Ga1 La2 Ni1 O6 [No. 12], neutral O vacancy defect (Vac_O) (site 2 of 2), relative to the pure elements, supercell of 40 atoms by r²SCAN -> formation energy 2.74 eV
Al5 As2 Sb3 [No. 160], (11-20) face, film thickness 8.4 Å by GGA-PBEsol -> surface energy 0.61 J m⁻²
Mo5 W3 [No. 25], Nb dopant on a Mo site (Nb_Mo) (site 3 of 5), 1 in every 20 substituted by r2SCAN+D3(BJ)-ATM+SOC -> density of states N(E) averaged over approximately E_F ± 0.4 eV 0.498 states/eV per atom
C2 Hf3 Mo1 Si2 [No. 156], neutral Mo antisite on the Hf site (Mo_Hf) (site 3 of 3), relative to the pure elements, supercell of 32 atoms by PET-MAD-S 1.6 (machine-learned potential) -> formation energy 1.13 eV